First-principles data

formula & case & theory & remark & vacuum level step across the film (positive-polarization side minus negative-polarization side) [eV] \\
\hline
a free-standing (001) film of 6 cation layers cut from polar orthorhombic (Pca21) Hf0.5Zr0.5O2 & polar axis c, Hf and Zr in alternate planes, with 3 H2O taken up on each face per 26 Å² cell, faces named by its polarization as cut & r2SCAN on r2SCAN+rVV10 geometries & not checked against measurements; the film left that phase as it relaxed, and what it became depends on the search; some molecules are loosely bound and turn easily; sensitive to the arrangement of H & 0.86 \\
wurtzite GaN (0001) slab model (space group P63mc, 6 cation layers, no substrate) & 2×2 cell, with 3 × (OH⁻ added on the positive face and H⁺ added on the negative face) per 35 Å² cell & LDA on r2SCAN+rVV10 geometries & not checked against measurements; sensitive to the arrangement of H & 0.85 \\